Simulation summary

rhombohedral AsBrSr2 (R-3m, No. 166) by r²SCAN+rVV10 => theoretical energy gap 1.66 eV
orthorhombic S4SrY2 (Pnma, No. 62) by r²SCAN, on the structure from r²SCANh => high-frequency dielectric constant calculated with r2SCAN 5.46